{"compound": "HgAs2O6", "space_group": "P-31m", "method": "r2SCAN", "ε(0)": 12.8}